DFT results

low-density amorphous InGaZnO4 (5.53 g/cm³), In atom (neighbours O at 2.14, 2.19, 2.19, 2.23, 2.32 and 2.33 Å; nearest metal Zn at 3.04 Å; 4.88 Å from the defect) at an O vacancy (charge +1; the missing O was bonded to 3 In; nearest metals In at 1.9 Å, In at 2.0 Å, In at 2.6 Å, Ga at 2.9 Å and In at 3.1 Å) | DFT (r2SCAN) (remark: not checked against measurements; a learned potential made the glass; this method's Ga and In couplings were 30 to 70% too small in two measured radicals; the isotropic part lacks core polarization; this form is never the stable one in HSE06) | a_iso(¹¹⁵In): 85.1 MHz | smallest-magnitude principal value of the ¹¹⁵In hyperfine tensor: 83.5 MHz | principal hyperfine parameter Aii of ¹¹⁵In (second largest in magnitude): 83.7 MHz | ¹¹⁵In hyperfine coupling tensor principal component (largest in magnitude): 88.1 MHz